First-principles data

Sn2GeSiO8 (P-1, triclinic) by SevenNet-l3i5+D3(BJ) (machine-learned potential) → energy of formation -1.92 eV per atom
delta-GaSe (P63mc, hexagonal) by MACE-MPA-0+D3(BJ) (machine-learned potential) → energy of formation -0.60 eV per atom [experiment: GaSe (phase not stated): formation enthalpy = -38 kcal/mol (298 K)]
ZrTa3Si2Ge2 (Fmmm, orthorhombic) by PBE → energy of formation -0.23 eV per atom
TiSnS4 (Imma) by PBEsol → energy of formation -0.82 eV per atom